First-principles data

Task: estimate the optB88-vdW//rev-vdW-DF2 result for OH on Pt(111) (remark: the same calculation in rev-vdW-DF2 missed its lab check).
Answer: formation energy with H₂O(g) and H₂(g) as reference states 0.63 eV

Q: What does r2SCAN ΔSCF on HSE06 geometries give for a Hf atom (bonded to 7 O at 2.04 to 2.29 Å; 2.5 Å from the defect's centre; 1.4 Å into the orthorhombic Hf0.5Zr0.5O2 from the interface) at an O vacancy (charge +2; 0.7 Å into the amorphous SiO2 from the interface) in a stack of interface model of orthorhombic Hf₀.₅Zr₀.₅O₂(100) on a-SiO₂ (remark: atoms' shifts narrowly missed their lab check; one small model of the interface; the alloy is an ordered stand-in; atoms move off their sites; the frozen core made Hf's shifts 21% too large in test molecules)?
A: The core-level Hf 4f binding-energy shift (relative to the mean line inside the orthorhombic Hf0.5Zr0.5O2 without the defect) is 0.69 eV.